Calculated properties

With RPBE//rev-vdW-DF2, we obtain for the reaction MoHCp2* → MoCp2* + H* on Mo(321) (remark: this method puts whole depositions too far uphill) a ΔrE for separately adsorbed species of -0.33 eV.

With PBE0-D3(BJ)/SMD//B3LYP-D4 with no outer waters, we obtain for the aqueous conversion of [MoO2(C2H3O2)(C2H4O2)(OH)(H2O)] (distorted octahedral, singlet, ligand bound by 2 carboxyl O, protonated at carboxyl O) to [MoO2(C2H3O2)(C2H4O2)(OH)] (octahedral, singlet, ligand bound by 3 carboxyl O, protonated at carboxyl O) (balanced by liquid water; ligand, in any protonation state: acetate) (remark: not checked against measurements) a standard Gibbs free energy change at 25 °C of -13.5 kJ mol⁻¹.

Calculations on an In atom (bonded to 6 O; 2.77 Å from the defect) at interstitial H (charge +1; as a hydroxyl; nearest metals Ga at 2.3 Å, Ga at 2.7 Å, In at 2.8 Å, Zn at 2.9 Å and In at 3.0 Å) in InGaZnO4 (amorphous, quench rate = 3 K/ps) with HSE06 on r²SCAN geometries (remark: such values missed their lab check, which had only other elements; a learned potential made the glass; includes a lasting rearrangement of the glass) yield a ¹¹⁵In C_Q of -204 MHz.

With r²SCAN+rVV10 on rev-vdW-DF2 geometries, we obtain for an ordered monolayer of the carboxylic acid C19H38O2 (R-COOH → RCOO* + ½ H2, R = octadecyl) on unmodified silver (111) (4.63 molecules per nm², 1 per cell) (remark: this kind of calculation missed its lab check; such changes were mostly too negative) a work function change upon coating of -0.41 eV.

With RPBE on r²SCAN geometries, we obtain for V substituting for Ru at an intrinsic stacking fault (ISF) on (111) in Ru [Fm-3m] (remark: not checked against measurements) an E_seg at the site nearest the fault plane, negative for binding of -0.037 eV.

Calculations on layered hexagonal (held flat) GaN with Mg on 4.17% of the cation sites and Hf on 4.17% of the cation sites (stress-free, one quasi-random Ga44Mg2Hf2N48 cell) with r²SCAN+rVV10 (remark: not checked against measurements) yield a total energy difference with respect to the wurtzite phase of 416.8 meV per formula unit.

Calculations on TiPtSi (titanium platinum silicide) [Pnma] (r2SCAN structure, axes b < a < c) with r2SCAN yield a vF (Fermi-surface average) of 2.41 ×10⁵ m/s.

Calculations on the etch step (*O)3Si(OH) + HCl(g) + H2O(g) → (*O)3SiCl + H2O(g) + H2O(g) (HCl replacing OH, with H2O as the proton's relay) on α-cristobalite SiO2(101) with 4.9 single silanols per nm² (1.63 nm² cell) with ωB97M-V//r²SCAN+rVV10 (remark: r2SCAN+rVV10 missed its lab check on barriers; a higher saddle may lie on the way; the saddle covers only a later part of the step) yield an activation barrier relative to the adsorbed state of 1.16 eV, a transition-state energy relative to the separated reactants of 0.08 eV and a highest overall barrier between any state and a later state, with the desorption step counted of 1.27 eV.

Calculations on wurtzite AlN co-doped with Zn (8.33% of cation sites) and Zr (8.33% of cation sites) ((0001) film at +3% biaxial strain, one quasi-random Al40Zn4Zr4N48 cell) with r²SCAN+rVV10 yield a ρ of 3.654 g cm⁻³, an effective polar-mode frequency perpendicular to the c-axis of 584 1/cm and an effective frequency of polar phonons polarised along c of 495 1/cm.

With r2SCAN, we obtain for the I1-type BSF on (0001) in AlN (aluminum nitride) [P6_3mc] (under 2% tensile biaxial strain in the plane) an expansion normal to the fault plane of 0.055 Å and a potential energy offset for electrons across the fault, cation-face side minus anion-face side of -0.367 eV.

Calculations on splitting of chemisorbed CHCHCHCHCH into adsorbed CHCHCHCCH and a hydrogen adatom on Si-terminated TaSi2(10-12) with rev-vdW-DF2 (remark: the surface itself rearranges) yield a breaking C-H bond distance at the TS of 1.62 Å, a magnitude of the TS imaginary frequency with the slab atoms held fixed of 809 1/cm, a net adsorbate charge at the transition state from Bader analysis of -2.42 e and a ΔZPE‡ (forward) of -0.17 eV.

With a collision-limit estimate on CCSD(T)//PBE0-D3(BJ), we obtain for the gas-phase reaction ScCp2(OMe) → ScCp2 + OMe (remark: not checked against measurements) a log10(k∞,max/s⁻¹) at 200 °C of -31.2, a log10(k∞,max/s⁻¹) at 300 °C of -22.5 and a log10(k∞,max/s⁻¹) at 400 °C of -16.3.